{"formula": "V3Cu", "sg": "Cmmm", "case": "at 10 GPa", "xc": "PET-OMat-S (machine-learned potential)", "V/N [Å³ per atom]": 12.3}
{"formula": "Ga2Al3PAs4", "sg": "No. 160", "xc": "HSE", "V/N [Å³ per atom]": 22.4}
{"formula": "antiperovskite Ca3SnO", "sg": "No. 221", "case": "+0.75% biaxial strain in the (111) plane", "xc": "CHGNet 0.3.0 (machine-learned potential)", "strain energy [meV/atom]": 0.656, "average in-plane normal stress (+ tensile, − compressive) [GPa]": 0.621}
{"formula": "Mo3Cu", "sg": "Immm", "case": "on the lattice of Mo3Ag", "xc": "optB88-vdW", "electronic density of states near the Fermi level (within about 0.2 eV) [states/eV per atom]": 0.873, "mean Fermi speed [10⁵ m/s]": 3.832}
{"formula": "Al5N2P2As", "sg": "No. 160", "case": "-3% uniaxial strain along [1-100], other dimensions held", "xc": "PET-OMat-S (machine-learned potential)", "remark": "without LO-TO splitting", "top zone-centre optical mode [cm-1]": 702}
{"formula": "SiB", "sg": "No. 160", "case": "on the lattice of AlB", "xc": "MS-PBEl", "computed Eg [eV]": 0.00}
{"formula": "GaSc2BP4", "sg": "Pm", "xc": "rev-vdW-DF2", "computed Eg [eV]": 0.00}
{"formula": "MgCd2Be2Te5", "sg": "No. 119", "case": "+1.12% shear strain between [001] and [110]", "xc": "GGA-PBEsol", "remark": "without LO-TO splitting", "top zone-centre optical mode [cm-1]": 460}